First-principles data

CuPt-ordered InSb$_{0.5}$As$_{0.5}$ by PET-MAD-S 1.6 (machine-learned potential) → lowest zone-center optical phonon frequency (negative if imaginary) 39.18 1/cm
orthorhombic MnPdS$_2$ (space group Pmm2) by PET-OMat-S (machine-learned potential) (remark: not the ground state) → lowest zone-center optical phonon frequency (negative if imaginary) 42.32 1/cm
orthorhombic Al$_3$NbPt$_2$ (space group Pmc2$_1$) by PET-OMat-S (machine-learned potential) → lowest zone-center optical phonon frequency (negative if imaginary) 20.38 1/cm
triclinic ordered Sn$_{0.5}$Si$_{0.125}$Ge$_{0.375}$N (space group P1) by MACE-MPA-0 (machine-learned potential) → lowest zone-center optical phonon frequency (negative if imaginary) 62.30 1/cm
trigonal AgCl$_2$Cu (space group P3m1), +2.4% (0001) biaxial strain by GFN1-xTB (tight binding) → lowest zone-center optical phonon frequency (negative if imaginary) 39.97 1/cm
cubic Fe$_4$P (space group Pm-3m) by PET-OMat-S (machine-learned potential) → lowest zone-center optical phonon frequency (negative if imaginary) -98.49 1/cm
orthorhombic NbSi$_4$V$_3$ (space group Pmmm) by PET-OMat-S (machine-learned potential) → lowest zone-center optical phonon frequency (negative if imaginary) -128.1 1/cm
α-NiS (space group P6$_3$/mmc), +2% (0001) biaxial strain by RPBE → lowest zone-center optical phonon frequency (negative if imaginary) 58.57 1/cm